Simulation summary

Crystal	Space group	System	Functional	Remark	N(E) within ~0.4 eV of E$_{F}$ [states/eV per atom]
NbCu2	P6/mmm	Hf substituting for Nb, 1 in 12	DFT (LDA)	doubtful	0.319